Within PET-OMat-S (machine-learned potential), the tetragonal Pt4Ni(110) surface (I4/m) (4.3 Å thin film) is found to have a surface energy of 2.1 J m-2.